First-principles data

monoclinic Ag4Pt4ScY3 (Cm), +2.4% strain applied along the [100] axis by r²SCAN+SOC → density of states N(E) averaged over approximately EF ± 0.4 eV 0.441 states/eV per atom